We ran r²SCAN on HSE06 geometries on scandium at the zirconium position complexed with a hydrogen interstitial defect in monoclinic ZrO₂ (charge -1, spin 1/2, about C1 symmetry, nucleus: Sc with 7 O at 2.09 to 2.23 Å and 1 H at 2.27 Å, part of the defect, 4.18 Å from the atom with the most spin) (remark: transition-metal guests' couplings missed their lab check; this charge is never the stable one) and found that its isotropic ⁴⁵Sc hyperfine coupling constant A_iso is 1.29 MHz and its ⁴⁵Sc dipolar hyperfine coupling constant T (A∥ = a_iso + 2T) is 0.49 MHz. When scandium at the hafnium position complexed with tin at the hafnium position in baddeleyite-type HfO₂ (charge 0, spin 1/2, about C1 symmetry, nucleus: Sc with 7 O at 2.05 to 2.34 Å, part of the defect, 2.19 Å from the atom with the most spin) is calculated with r²SCAN on HSE06 geometries (remark: transition-metal guests' couplings missed their lab check), the isotropic ⁴⁵Sc hyperfine coupling constant A_iso is -13.8 MHz and the ⁴⁵Sc dipolar hyperfine coupling constant T (A∥ = a_iso + 2T) is -0.30 MHz.